compound & case & functional & remark & segregation energy from the film's middle (negative if favorable) [eV per Ba] \\
\hline
slab model of the monoclinic Hf$_{0.5}$Zr$_{0.5}$O$_2$ ($\bar{1}$11) surface (P21/c, free-standing, 6 cation layers) & Hf–Zr alternating planes, no adsorbates, 1 Ba_Hf + 1 V_O / 44 Å², dopants in the outermost cation layer & LDA on r²SCAN+rVV10 geometries & the same calculation in r2SCAN+rVV10 missed its lab check & -2.917 \\